1. mono-H-terminated Ge(100)-(2×1) (one H bonded to each dimer atom), etch step (*Ge)2(*GeH)GeCl + Cl(g) → (*Ge)2GeCl2 + *GeH• (Cl• breaking the Ge-Ge dimer bond), lateral cell area of 1.28 nm²: RPBE//r²SCAN+rVV10 (remark: not checked against measurements; without the halogen atom's spin-orbit coupling) reaction energy (from the separated reactants to the product) -1.28 eV
2. formation of Mo(CO)4* and NH2* from Mo(NH2)(CO)4* on the Mo/N-terminated (001) facet of β-phase Mo2N: r²SCAN+rVV10//rev-vdW-DF2 (remark: this method puts whole depositions too far uphill; a ligand is bound by another atom than usual; a bond is so stretched that an adsorbate may be little more than its pieces) reaction energy (each species adsorbed separately) 0.45 eV
3. splitting of surface-bound SiH<sub>3</sub>Cl into surface-bound SiH<sub>3</sub> and Cl on the Ni/Si-terminated (111) face of NiSi already carrying 1.7 CH<sub>2</sub>CHCH<sub>2</sub> adsorbates per square nanometer, simulation cell of 1.16 nm² in the surface plane: rev-vdW-DF2 (remark: not checked against measurements) reaction energy (each species adsorbed separately) -1.24 eV
4. PO_ads → O_ads + P_ads on the (111) surface of platinum: r²SCAN+rVV10//rev-vdW-DF2 (remark: not checked against measurements) reaction energy (each species adsorbed separately) 1.00 eV
5. the reaction H2O* + Cl* → HCl* + OH* on Al/Cu-terminated θ-CuAl2(101): r²SCAN+rVV10//rev-vdW-DF2 (remark: not checked against measurements) reaction energy (each species adsorbed separately) 0.77 eV
6. reaction Rh(EtCp)(chd)* + H* → Rh(chd)* + EtCpH* on Rh(100), EtCpH: 1-ethylcyclopentadiene, chd: 1,3-cyclohexadiene: optB88-vdW//rev-vdW-DF2 (remark: this method puts whole depositions too far uphill) reaction energy (each species adsorbed separately) -2.10 eV
7. OH-functionalized amorphous SiO<sub>2</sub> (4.1 groups/nm²), reaction O-H* + O-Ga(OH)2* → (O)2Ga(OH)* + H2O (condensation; following O-H* + GaMe3 → O-GaMe2* + CH4 and then O-GaMe2* + H2O → O-GaMe(OH)* + CH4 and then O-GaMe(OH)* + H2O → O-Ga(OH)2* + CH4; the grafted Ga is bonded to one O and one OH of the surface), periodic cell with a 1.45 nm² cross section: HSE06-D3(BJ)//r²SCAN+rVV10 with a ωB97M-V cluster correction (remark: not checked against measurements; one patch of a glass that a learned potential made) reaction energy (to the separated products) 0.70 eV, reaction energy (to the adsorbed products, before desorption) -0.35 eV, desorption energy of the gaseous product 1.05 eV
8. Al(CH3)3(a) + WBr5(a) → Al(CH3)3Br(a) + WBr4(a) on a W(110) surface: optB88-vdW//rev-vdW-DF2 (remark: this method puts whole depositions too far uphill; a bond is so stretched that an adsorbate may be little more than its pieces) reaction energy (each species adsorbed separately) -1.16 eV
9. CH<sub>3</sub>CHCHC* → CH<sub>2</sub>CHCHC* + H* on Co(0001): rev-vdW-DF2 (remark: not checked against measurements) reaction energy (each species adsorbed separately) -0.28 eV
10. elementary step cyclo[C(CH)CHCHCHCH]_ads → CHCHCHCHCCH_ads at the Hf/N-terminated HfN(100) surface: r²SCAN+rVV10//rev-vdW-DF2 (remark: not checked against measurements) reaction energy (each species adsorbed separately) 0.78 eV
11. bare Cu2O(111), reaction Si2Cl6 → SiCl3* + SiCl3* (dissociative adsorption; SiCl3 = trichlorosilyl), periodic cell with a 1.24 nm² cross section: RPBE//r²SCAN+rVV10 (remark: not checked against measurements; other bonds change too) reaction energy (from the separated reactants to the product) -0.85 eV
12. H-capped 4H-SiC(0001), reaction Cl(g) + H* → HCl(g) (abstraction by a radical) at a surface Si atom, periodic cell with a 0.98 nm² cross section: HSE06-D3(BJ)//r²SCAN+rVV10 with a CCSD(T) cluster correction (remark: not checked against measurements) reaction energy (from the separated reactants to the separated products) -0.42 eV, reaction energy (from the separated reactants to the adsorbed products, before desorption) -0.57 eV, desorption energy of the gaseous product 0.15 eV